{"compound": "A15 V3Co", "method": "r2SCAN", "nearest-neighbour spacing d(V–V) [Å]": 2.31, "minimum vanadium–cobalt bond distance d_min [Å]": 2.58}
{"compound": "Cu2HgGeTe2Se2", "space_group": "C2", "method": "r2SCAN+rVV10", "minimum copper–selenium bond distance d_min [Å]": 2.39, "minimum germanium–selenium bond distance d_min [Å]": 2.42, "minimum copper–tellurium bond distance d_min [Å]": 2.56, "minimum mercury–selenium bond distance d_min [Å]": 2.71}
{"compound": "Al2 Ba1 S6 Si1", "space_group": "P1", "method": "r2SCAN", "minimum silicon–sulfur bond distance d_min [Å]": 2.12, "minimum aluminum–sulfur bond distance d_min [Å]": 2.22, "minimum barium–sulfur bond distance d_min [Å]": 3.43}
{"compound": "Ca2Al2SiO7", "space_group": "P21", "method": "r2SCAN", "minimum silicon–oxygen bond distance d_min [Å]": 1.60, "minimum aluminum–oxygen bond distance d_min [Å]": 1.71, "minimum calcium–oxygen bond distance d_min [Å]": 2.38}
{"compound": "N4 Sc1 Zr3", "space_group": "Pm-3m", "method": "r2SCAN", "minimum scandium–nitrogen bond distance d_min [Å]": 2.28, "minimum zirconium–nitrogen bond distance d_min [Å]": 2.28}
{"compound": "Ba1 In2 P2", "space_group": "P2_1/m", "method": "r2SCAN+rVV10", "minimum indium–phosphorus bond distance d_min [Å]": 2.59, "minimum barium–phosphorus bond distance d_min [Å]": 3.15}
{"compound": "Ca3 Li1 O6 Ru1", "space_group": "R-3c", "method": "r2SCAN", "minimum ruthenium–oxygen bond distance d_min [Å]": 1.95, "minimum lithium–oxygen bond distance d_min [Å]": 2.21, "minimum calcium–oxygen bond distance d_min [Å]": 2.32}
{"compound": "TiRu7O16", "space_group": "Immm", "method": "r2SCAN", "minimum ruthenium–oxygen bond distance d_min [Å]": 1.93, "minimum titanium–oxygen bond distance d_min [Å]": 1.96}
{"compound": "In1 Mg2 O6 Sb1", "space_group": "R3", "method": "r2SCAN", "minimum antimony–oxygen bond distance d_min [Å]": 1.98, "minimum magnesium–oxygen bond distance d_min [Å]": 2.02, "minimum indium–oxygen bond distance d_min [Å]": 2.10}
{"compound": "Rb2AgVS4", "space_group": "Fddd", "method": "r2SCAN+rVV10", "minimum vanadium–sulfur bond distance d_min [Å]": 2.17, "minimum silver–sulfur bond distance d_min [Å]": 2.50, "minimum rubidium–sulfur bond distance d_min [Å]": 3.33}
{"compound": "Bi1 O6 Sb1 Sr1", "space_group": "P-31c", "method": "r2SCAN", "minimum antimony–oxygen bond distance d_min [Å]": 2.00, "minimum bismuth–oxygen bond distance d_min [Å]": 2.11, "minimum strontium–oxygen bond distance d_min [Å]": 2.56}
{"compound": "sillimanite (Al2SiO5)", "space_group": "Pnma", "method": "r2SCAN", "minimum silicon–oxygen bond distance d_min [Å]": 1.58, "minimum aluminum–oxygen bond distance d_min [Å]": 1.71}
{"compound": "Ga3 La1 O7 Sr1", "space_group": "Cmm2", "method": "r2SCAN", "minimum gallium–oxygen bond distance d_min [Å]": 1.80, "minimum lanthanum–oxygen bond distance d_min [Å]": 2.41, "minimum strontium–oxygen bond distance d_min [Å]": 2.54}
{"compound": "B2 S4 Sr1", "space_group": "R-3", "method": "r2SCAN", "minimum boron–sulfur bond distance d_min [Å]": 1.79, "minimum strontium–sulfur bond distance d_min [Å]": 3.04}
{"compound": "Zn3MoN4", "space_group": "Pmn21", "method": "r2SCAN", "minimum molybdenum–nitrogen bond distance d_min [Å]": 1.85, "minimum zinc–nitrogen bond distance d_min [Å]": 2.02}
{"compound": "Ge2 Mn1 Na1 O6", "space_group": "C2/c", "method": "r2SCAN+U", "minimum germanium–oxygen bond distance d_min [Å]": 1.73, "minimum manganese–oxygen bond distance d_min [Å]": 1.92, "minimum sodium–oxygen bond distance d_min [Å]": 2.34}
{"compound": "YCuP2", "space_group": "P4/nmm", "method": "r2SCAN", "minimum copper–phosphorus bond distance d_min [Å]": 2.38, "nearest-neighbour spacing d(P–P) [Å]": 2.63, "minimum yttrium–phosphorus bond distance d_min [Å]": 2.86}
{"compound": "Bi1 Sc1 Te3", "space_group": "R3m", "method": "r2SCAN+rVV10", "minimum scandium–tellurium bond distance d_min [Å]": 2.87, "minimum bismuth–tellurium bond distance d_min [Å]": 3.01}
{"compound": "TaOI2", "space_group": "C2/m", "method": "r2SCAN+rVV10", "minimum tantalum–oxygen bond distance d_min [Å]": 1.93, "minimum tantalum–iodine bond distance d_min [Å]": 2.77}
{"compound": "In1 Sc1 Te3", "space_group": "Cmc2_1", "method": "r2SCAN+rVV10", "minimum indium–tellurium bond distance d_min [Å]": 2.74, "minimum scandium–tellurium bond distance d_min [Å]": 2.90}
{"compound": "Nb1 O4 V1", "space_group": "P2_1/c", "method": "r2SCAN+U", "minimum niobium–oxygen bond distance d_min [Å]": 1.89, "minimum vanadium–oxygen bond distance d_min [Å]": 1.97}
{"compound": "Ag1 Cu1 In2 Te4", "space_group": "I-4", "method": "r2SCAN+rVV10", "minimum copper–tellurium bond distance d_min [Å]": 2.57, "minimum silver–tellurium bond distance d_min [Å]": 2.76, "minimum indium–tellurium bond distance d_min [Å]": 2.81}
{"compound": "As1 Au1 Na2", "space_group": "Cmcm", "method": "r2SCAN", "minimum gold–arsenic bond distance d_min [Å]": 2.51, "minimum sodium–arsenic bond distance d_min [Å]": 2.98}
{"compound": "Ge2O3", "space_group": "R-3", "method": "r2SCAN+rVV10", "minimum germanium–oxygen bond distance d_min [Å]": 1.88}